Simulation summary

Crystal & System & Functional & Result \\
\hline
gaseous RhH(C2H4)Cp(OH) & - & ωB97X-D3(BJ) & molecular dipole moment 3.30 D \\
gaseous RuC8H7O2, the monomer of Ru2(C5H4Me)2(CO)4 & from the crystal with space group P21/c, 2 formula units per primitive cell & rev-vdW-DF2 & molecular dipole moment 4.30 D \\
gaseous Sc(SiHCl2)Br2 & - & ωB97X-D3(BJ) & molecular dipole moment 1.89 D \\
gaseous cyclo[CH(CH3)CH2CH2CH2CH2] & - & PBE0-D3(BJ) & permanent dipole moment 0.10 D; HOMO energy level -8.66 eV; computed frontier orbital energy gap 8.52 eV; zero-point vibrational energy 443.2 kJ mol⁻¹; S° at 298 K 331 J/(mol K) \\
an isolated pair of neutral Cr and I atoms & lowest electronic state found, positive if the I end is positive & scalar-relativistic r²SCAN & dipole at 1.3 Å internuclear separation -0.53 D; dipole at 1.4 Å internuclear separation -1.48 D; dipole at 1.5 Å internuclear separation -2.05 D; dipole at 1.6 Å internuclear separation -2.31 D; dipole at 1.8 Å internuclear separation -2.71 D; dipole at 2 Å internuclear separation -3.14 D \\
two-atom system of uncharged Li and Sb in free space & lowest electronic state found, positive if the Sb end is positive & scalar-relativistic r²SCAN & dipole at 1.4 Å internuclear separation -1.61 D; dipole at 1.5 Å internuclear separation -1.82 D; dipole at 1.6 Å internuclear separation -3.34 D; dipole at 1.8 Å internuclear separation -3.96 D; dipole at 2 Å internuclear separation -5.46 D; dipole at 2.2 Å internuclear separation -5.85 D \\
two-atom system of uncharged N and Tl in free space & lowest electronic state found, positive if the Tl end is positive & scalar-relativistic r²SCAN & dipole at 1.1 Å internuclear separation 0.92 D; dipole at 1.2 Å internuclear separation 1.72 D; dipole at 1.3 Å internuclear separation 2.40 D; dipole at 1.4 Å internuclear separation 2.95 D; dipole at 1.5 Å internuclear separation 3.40 D; dipole at 1.6 Å internuclear separation 3.77 D \\
gaseous WHCl(CO)5 & - & ωB97X-D3(BJ) & molecular dipole moment 2.42 D \\
two-atom system of uncharged Mo and Cd in free space & lowest electronic state found, positive if the Cd end is positive & scalar-relativistic r²SCAN & dipole at 0.35 Å internuclear separation -5.58 D; dipole at 0.4 Å internuclear separation -1.52 D; dipole at 0.45 Å internuclear separation -2.10 D; dipole at 0.5 Å internuclear separation -3.39 D; dipole at 0.6 Å internuclear separation -4.41 D; dipole at 0.7 Å internuclear separation -3.84 D \\
gaseous NbMe & name: methylniobium & ωB97M-V without VV10//ωB97X-D3(BJ) & molecular dipole moment 1.85 D \\
gaseous CuCl(PF3) & - & PBE0-D3(BJ) & μ 4.72 D; HOMO energy level -7.90 eV; computed E_LUMO − E_HOMO 5.97 eV; ZPVE 31.2 kJ mol⁻¹; standard molar entropy S°_m(298 K) 359 J/(mol K); harmonic wavenumber of the most intense infrared absorption 929 cm⁻¹ \\
gaseous MnCl2 & - & PBE0-D3(BJ) & μ 0.00 D; HOMO energy level -8.53 eV; computed E_LUMO − E_HOMO 5.59 eV; ZPVE 5.9 kJ mol⁻¹; standard molar entropy S°_m(298 K) 292 J/(mol K); harmonic wavenumber of the most intense infrared absorption 489 cm⁻¹ \\
an isolated pair of neutral Br and Au atoms & lowest electronic state found, positive if the Au end is positive & scalar-relativistic r²SCAN & dipole at 1.4 Å internuclear separation 1.56 D; dipole at 1.5 Å internuclear separation 1.73 D; dipole at 1.6 Å internuclear separation 1.87 D; dipole at 1.8 Å internuclear separation 2.10 D; dipole at 2 Å internuclear separation 2.37 D; dipole at 2.2 Å internuclear separation 2.71 D \\
gaseous MoF & - & PBE0-D3(BJ) & μ 3.45 D; HOMO energy level -5.86 eV; computed E_LUMO − E_HOMO 3.68 eV; ZPVE 3.7 kJ mol⁻¹; standard molar entropy S°_m(298 K) 247 J/(mol K); harmonic wavenumber of the most intense infrared absorption 623 cm⁻¹ \\
gaseous W(PF3)4 & - & PBE0-D3(BJ) & μ 3.85 D; HOMO energy level -7.22 eV; computed E_LUMO − E_HOMO 3.72 eV; ZPVE 113.6 kJ mol⁻¹; standard molar entropy S°_m(298 K) 612 J/(mol K); harmonic wavenumber of the most intense infrared absorption 877 cm⁻¹ \\
gaseous GeMe3(hmds) & hmds: bis(trimethylsilyl)amido & PBE0-D3(BJ) & μ 0.72 D; HOMO energy level -6.62 eV; computed E_LUMO − E_HOMO 6.29 eV; ZPVE 893.6 kJ mol⁻¹; standard molar entropy S°_m(298 K) 657 J/(mol K); harmonic wavenumber of the most intense infrared absorption 961 cm⁻¹ \\
two-atom system of uncharged S and Sn in free space & lowest electronic state found, positive if the Sn end is positive & scalar-relativistic r²SCAN & dipole at 1.2 Å internuclear separation 0.04 D; dipole at 1.3 Å internuclear separation -0.20 D; dipole at 1.4 Å internuclear separation -0.22 D; dipole at 1.5 Å internuclear separation -0.04 D; dipole at 1.6 Å internuclear separation 0.28 D; dipole at 1.8 Å internuclear separation 1.16 D \\
gaseous HfF4(C2H4) & - & PBE0-D3(BJ) & μ 3.01 D; HOMO energy level -9.25 eV; computed E_LUMO − E_HOMO 7.86 eV; ZPVE 160.7 kJ mol⁻¹; standard molar entropy S°_m(298 K) 428 J/(mol K); harmonic wavenumber of the most intense infrared absorption 639 cm⁻¹ \\
gaseous NH2CH2CH2NH2 & - & PBE0-D3(BJ) & permanent dipole moment 1.86 D; HOMO energy level -6.58 eV; computed frontier orbital energy gap 6.34 eV; zero-point vibrational energy 292.3 kJ mol⁻¹; S° at 298 K 303 J/(mol K) \\
gaseous InH2(iPr) & name: dihydrido(isopropyl)indium & ωB97M-V without VV10//ωB97X-D3(BJ) & molecular dipole moment 0.80 D \\
gaseous MgCpPh & - & PBE0-D3(BJ) & μ 1.25 D; HOMO energy level -6.80 eV; computed E_LUMO − E_HOMO 6.31 eV; ZPVE 456.3 kJ mol⁻¹; standard molar entropy S°_m(298 K) 438 J/(mol K); harmonic wavenumber of the most intense infrared absorption 804 cm⁻¹ \\
two-atom system of uncharged Rh and Bi in free space & lowest electronic state found, positive if the Bi end is positive & scalar-relativistic r²SCAN & dipole at 1.5 Å internuclear separation 0.90 D; dipole at 1.6 Å internuclear separation 0.64 D; dipole at 1.8 Å internuclear separation 0.46 D; dipole at 2 Å internuclear separation 0.45 D; dipole at 2.2 Å internuclear separation 0.38 D; dipole at 2.4 Å internuclear separation -1.80 D \\
two-atom system of uncharged Br and I in free space & lowest electronic state found, positive if the I end is positive & scalar-relativistic r²SCAN & dipole at 0.7 Å internuclear separation -2.07 D; dipole at 0.8 Å internuclear separation -1.68 D; dipole at 0.9 Å internuclear separation -1.40 D; dipole at 1 Å internuclear separation -1.39 D; dipole at 1.1 Å internuclear separation -1.51 D; dipole at 1.2 Å internuclear separation -1.59 D \\
gaseous ZrF(OH)3 & name: fluorotrihydroxozirconium & ωB97M-V without VV10//ωB97X-D3(BJ) & molecular dipole moment 3.05 D \\